Calculated properties

formula  symmetry  method  area-weighted mean surface energy from the Wulff construction [J m-2]  Wulff shape flatness  elongation of the Wulff polyhedron  Wadell sphericity of the Wulff polyhedron  nanoparticle formation energy (size 5 nm) [eV per atom]
B₂InTi₂  #187  r2SCAN meta-GGA  2.17  1.17  1  0.95  -0.576